DFT results

compound & space group & system & theory & remark & surface energy [J/m2] \\
\hline
orthorhombic YAl & Cmcm, no. 63 & (001) slab, 4.4 Å film & rev-vdW-DF2 & doubtful: it includes the strain energy of another functional's geometry & 1.32 \\
Al2BP2As & P3m1 & (11-20) surface, 5.5 Å film & TM & doubtful: it includes the strain energy of another functional's geometry & 1.01 \\